Computed values

cubic SiC in F-43m, W_Si substitutional defect at a 90° Shockley partial with C core, Burgers vector 1/6⟨112⟩, line along ⟨110⟩, glide plane (111), core structure: glide set, with the double-period reconstruction, one defect per 12.3 Å of line | r2SCAN | d_NN(W), bulk, q = +1: 1.99 Å | Löwdin partial charge of W in the bulk for the +1 charge state: 1.16 e | Hirshfeld magnetic moment of W in the bulk in charge state +1: 0.67 μB
polar o-phase Hf0.5Zr0.5O2 (Pca2_1) doped with Ca on 3.12% of cation sites, with 1.56% of the O sites vacant for charge compensation and a further 1.56% vacant uncompensated, zero stress, single Zr16Hf15CaO62 SQS, single domain, axis 1 ∥ long axis, axis 3 ∥ P (fluorite reference) | r2SCAN+rVV10 (remark: not checked against measurements) | piezoelectric tensor element e33: -1.12 C m⁻² | piezoelectric tensor element e31: -1.04 C m⁻² | piezoelectric tensor element e32: -1.28 C m⁻² | piezoelectric tensor element e15: -0.04 C m⁻² | piezoelectric tensor element e24: 0.78 C m⁻²
θ-Al2O3 in C2/m, Va_{O}–Mg_{Al} complex, lowest-energy structure taken separately for each charge | DD-r2SCAN (remark: not checked against measurements) | V_rel (q = +1, E_F = VBM): 4.9 Å^3 | V_rel (q = +1, E_F = CBM): 12.2 Å^3 | linear strain dependence of the formation energy under in-plane biaxial tension on (001), defect charge +1, Fermi level pinned at the valence band edge: -18 meV/% | slope of defect formation energy vs. tensile strain, uniaxial stress along [100], charge +1, Fermi level at the valence band edge: 4 meV/%
O on Te's site beside O on Te's site in the same plane in free-standing monolayer 2H-MoTe2 | rev-vdW-DF2 | stable charge state at midgap Fermi level: 0.00 e
gas-phase dissociation B(NH2)(NHtBu)2⁺ → B(NHtBu)2 + NH2⁺ | ωB97M-V//ωB97X-D3(BJ) (remark: not checked against measurements) | dissociation energy at 0 K: 8.65 eV
NH2/NH-terminated amorphous Si3N4 (4.3 NH2/nm², 4.3 NH/nm²), band of the N-H stretch of hydrogen-bonded NH bonded to two Si (one mode per cell) at the reacting site before the step N-H* + Hf(NMe2)4 → N-Hf(NMe2)3* + HNMe2, 1.2 nm² surface cell | r2SCAN+rVV10 (remark: such values missed their lab check in r2SCAN+rVV10; one small patch, and a learned potential made the glass) | harmonic wavenumber: 3440 cm-1 | harmonic band position after H → D exchange: 2519 cm-1
NbAs in I41md, free-standing 4.12 nm thick (001) film, 28 atomic layers, unlike faces with the top one Nb-terminated | PBEsol on rescaled r2SCAN geometries (remark: not checked against measurements) | energy per atom relative to the bulk crystal at 0 K: 0.115 eV per atom | excess energy per unit nominal surface area at 0 K: 2.19 J/m²
reaction Ir(hfac)(CO)2(g) + 5 NH3(g) → Ir(s) + 2 CO2(g) + 5 HCN(g) + 5/2 H2(g) + 6 HF(g), hfac: hexafluoroacetylacetonate | RPBE//rev-vdW-DF2 (remark: this method missed its lab check, putting depositions too far uphill) | reaction energy (electronic): 4.46 eV | ΔG_rxn (200 °C, each gas at 1 bar): -3.30 eV | ΔG_rxn (300 °C, each gas at 1 bar): -4.68 eV | ΔG_rxn (400 °C, each gas at 1 bar): -6.07 eV
amorphous indium gallium oxide with an atomic In:Ga ratio of 1:5, Ga atom (bonded to 5 O; to 4 O without the defect; 2.72 Å from the defect) at interstitial H (charge -1; as a hydroxyl; nearest metals Ga at 2.4 Å, Ga at 2.5 Å, Ga at 2.5 Å, Ga at 2.7 Å and Ga at 2.8 Å) | HSE06 on r2SCAN geometries (remark: such values missed their lab check; a learned potential made the glass; metals trap two of the electrons, and in HSE06 such forms are almost never as stable as charge +1; the sign means little, as η is near 1) | nuclear quadrupole coupling constant C_Q of ⁷¹Ga: -17.2 MHz
monoclinic HfO2 in P21/c, W_{Hf}–Sn_{Hf} complex, charge +1, spin 1/2, about C1 symmetry, nucleus: Sn with 6 O at 2.02 to 2.17 Å, part of the defect, 3.65 Å from the atom with the most spin | PBEsol on HSE06 geometries | site spin magnetisation (Voronoi-cell integration): 0.004 electrons
zinc-blende GaAs in F-43m, Si on As's site next to a vacancy of As, net spin 0 μB at charge +2 and 1 μB at charge +1 | HISS (remark: one charge is never the lowest (negative U); such values missed their lab check) | Franck–Condon energy E_FC in final charge state +2, from the ground-state geometry of initial charge state +1: 0.59 eV | Huang–Rhys factor on the q = +2 potential energy surface, starting from the q = +1 structure: 43 | ħΩ (charge +2, +2/+1 configuration coordinate): 14 meV | Franck–Condon energy E_FC in final charge state +1, from the ground-state geometry of initial charge state +2: 0.34 eV | Huang–Rhys factor on the q = +1 potential energy surface, starting from the q = +2 structure: 27 | ħΩ (charge +1, +2/+1 configuration coordinate): 12 meV
single Sb atom adsorbed at an A-type, square-microfaceted step of Ru(0001) | RPBE | total-energy difference, adatom at the base of the step minus adatom on the terrace: -0.912 eV
clean (101)-oriented anatase-type TiO2 surface, surface Ti atom (bonded to 5 O, and to N of the adsorbate; 0.8 Å below the adsorbate-free surface's top heavy atom) beside intact adsorbed NF3, surface concentration Γ = 0.86 nm⁻² | r2SCAN ΔSCF on r2SCAN+rVV10 geometries (remark: its lab check passed, but had no case like this; at best metastable, as a reacted form is lower; less sure for a transition metal in a compound) | titanium 2p3/2 core-electron binding energy shift (ΔCEBE) from the same level in the substrate: -0.08 eV | initial-state contribution to the substrate-referenced titanium 2p3/2 binding-energy shift: -0.32 eV | final-state component of the Ti 2p3/2 CLS (referenced to the substrate line): 0.24 eV
heavily phosphorus-doped ZnO (P63mc, 2.78% of the zinc replaced, 1.2×10²¹ dopant atoms/cm³), neutral dopant array, unrelaxed cell (undoped r2SCAN lattice), site symmetry m, SOC off | LAK on r2SCAN geometries (remark: not checked against measurements; another form is close in energy, and other methods may prefer it) | rigid-band E_F − E_CBM of the pure host at equal electron concentration: 1.181 eV | rigid-band density of states at the Fermi level of the undoped host at the same electron concentration: 2e+21 per eV per cm³
CH3 adsorbed on Mo(110) precovered with 2.3 acac per nm², 1.75 nm² cell, acac: acetylacetonate | r2SCAN+rVV10//rev-vdW-DF2 (remark: the same calculation in rev-vdW-DF2 missed its lab check on clean surfaces; the layer has a lower arrangement that the search missed; the clean surface's cell may differ in width) | adsorption energy difference from the bare surface (positive if weaker): 0.02 eV
cubic MgO in Fm-3m, Ni_{Mg} defect, charge -1, spin 1/2, about D2h symmetry, nucleus: O with 5 Mg at 2.05 to 2.09 Å and 1 Ni at 2.15 Å, 2.15 Å from the atom with the most spin, mean of 2 alike | HSE06 | PAW-sphere p spin population of the atom: 0.014 electrons